Computed values

| Crystal | System | Functional | Remark | Result |
|---|---|---|---|---|
| aqueous cleavage of the Si-Si bond of Si(SiH3)(CH3)(OH)-SiH3 (a cluster model of silicon with carbon) by water | model with 3 extra explicit waters, reacting directly in pure water without forming an adduct | PBE0-D3(BJ)/SMD//B3LYP-D4 | this method missed its lab check | largest free energy barrier at 25 °C measured from the reactants or any preceding minimum 105.6 kJ/mol; log10 of the Eyring rate constant per bond (s⁻¹) in pure water at 25 °C -5.7 |
| CH3C(CH2)N adsorbed on the Mo(111) surface | - | rev-vdW-DF2 | this method missed its lab check | formation energy E_f with respect to gaseous CH4, NH3 and H2 1.23 eV |
| the gas-phase dissociative ionization e⁻ + SnHI2 → SnI2⁺ (rearranged) + H + 2 e⁻ | - | B2GP-PLYP-D3(BJ)//ωB97X-D3(BJ) | not checked against measurements | thermochemical reaction threshold ΔE(0 K) 9.71 eV |
| amorphous SiO2 between Pt(111) electrodes | model's only O atom bonded to one Pt and one Si in the amorphous SiO2 in a stack | PBEsol on r2SCAN geometries | atoms' shifts narrowly missed their lab check; one small model of the interface; the stack has a lower, rebuilt form; the shift's zero is unsure by a few tenths of an eV | initial-state O 1s binding-energy shift (relative to the mean line 3 to 5.5 Å from the metal in the amorphous SiO2) -0.25 eV |
| perovskite (SrTiO3)_4 containing 1 Sr-site La and 1 Ti-site Al | most stable candidate in the search, 0% biaxially strained (001) layer with P1 symmetry | DD-PBE0 on r2SCAN+rVV10 geometries | not checked against measurements; for one orientation of the dopants | theoretical band gap 3.56 eV |
| gas-phase reaction Hf(N(CH3)2)3Cp → Hf(N(CH3)2)2Cp + N(CH3)2 | - | a collision-limit estimate on ωB97M-V//PBE0-D3(BJ) with Lindemann falloff | not checked against measurements | log₁₀ k_ub (s⁻¹), upper bound at T = 300 °C and p(N2) = 100 Pa -14.1 |
| second transition state in the aqueous cleavage of the Si-N bond of Si(OSiH3)2(NH2)-NHSiH3 (a cluster model of silicon oxynitride) by water | 3 further explicit waters, in pure water, associative path; at this point: 2 H transfers | ωB97M-V/SMD//B3LYP-D4 | - | Si(central)–N(leaving) Wiberg index 0.52; q_IAO(central Si) 1.83 e; leaving N atom charge (IAO) -1.03 e |
| low quartz (silicon dioxide) | As substituting for O, ground-state configuration in each charge state | HSE06 | the spin is unsure; the supercell may bias an open shell's anisotropy; not checked against measurements | (+1/0) charge transition level above the VBM at -1.5% hydrostatic volume change 2.557 eV; (+1/0) charge transition level above the VBM at +1.5% hydrostatic volume change 2.466 eV; (+1/0) charge transition level above the VBM at -2% biaxial strain in the (001) plane 2.658 eV; (+1/0) charge transition level above the VBM at +2% biaxial strain in the (001) plane 2.329 eV; thermodynamic transition level (+1/0) relative to the valence band maximum, uniaxial stress along [100] giving -1% strain, energetically preferred orientation 2.568 eV; thermodynamic transition level (+1/0) relative to the valence band maximum, uniaxial stress along [100] giving +1% strain, energetically preferred orientation 2.493 eV |